Calculated properties

When the reaction Al-O + HF → Al-F + H-O of one molecule with one Al-O bond in glassy Zr2Al2O7 (at one 1.74 Å bond chosen for a low-energy saddle point, where the Al under attack has 4 O neighbours and the leaving O has 2 Al and 1 Zr, its other bonds lying at 115° and 129° to this one) is calculated with PBE0-D3(BJ) on r2SCAN+rVV10 geometries (remark: a learned potential made the glass), the computed zone-center band gap of the bare supercell before adding the molecule is 5.81 eV.
When the reaction Si-O + H2O → Si-OH + H-O of one molecule with one Si-O bond in carbon-doped oxide (SiCOH) with one CH3 for every three Si (amorphous Si30C10O55H30 model) (one site chosen for a low-lying TS, d(Si–O) = 1.62 Å, ∠Si–O–Si = 122°, 4 O on the attacked Si, 2 Si on the leaving O) is calculated with PBE0-D3(BJ) on r2SCAN+rVV10 geometries (remark: the glass is a bond-switching model), the computed zone-center band gap of the bare supercell before adding the molecule is 8.08 eV, the computed cell bandgap at the Γ point with the molecule adjacent, prior to reaction is 7.96 eV, the computed E_LUMO − E_HOMO at Γ for the TS cell is 8.01 eV and the computed Eg (supercell, Γ, product state) is 8.06 eV.
When the reaction B-C + NH3 → B-NH2 + H-C of one molecule with one B-C bond in amorphous SiBCN containing 8 atomic percent hydrogen (modeled as Si28B24N54C8H10) (at one 1.64 Å bond picked for a low transition state and for a low product, with the attacked B bonded to 1 N and 2 C, and the leaving C to 2 B and 2 Si at angles of 91°, 117° and 121° to the bond) is calculated with PBE0-D3(BJ) on r2SCAN+rVV10 geometries (remark: the glass is a bond-switching model; this glass's gap and easiest reactions may be those of defects), the computed zone-center band gap of the bare supercell before adding the molecule is 3.82 eV, the computed cell bandgap at the Γ point with the molecule adjacent, prior to reaction is 3.77 eV, the computed E_LUMO − E_HOMO at Γ for the TS cell is 3.61 eV and the computed Eg (supercell, Γ, product state) is 3.77 eV.
We ran PBE0-D3(BJ) on r2SCAN+rVV10 geometries on the reaction Si-N + H2S → Si-SH + H-N of one molecule with one Si-N bond in hydrogenated amorphous silicon carbonitride (SiCN:H) with 39% H (modelled as Si36N22C28H54) (at one 1.71 Å bond picked for a low transition state, with the attacked Si bonded to 4 N, and the leaving N to 1 H and 2 Si at angles of 112° and 127° to the bond) (remark: the glass is a bond-switching model) and found that its computed zone-center band gap of the bare supercell before adding the molecule is 5.46 eV and its computed cell bandgap at the Γ point with the molecule adjacent, prior to reaction is 5.50 eV.